compound & space group & theory & remark & energy gain of the FM state over the most stable alternative spin configuration [meV per magnetic atom] \\
\hline
Zn8FeGa3O9N3 & P1 & r2SCAN meta-GGA & the magnetic order is undecided & -1 \\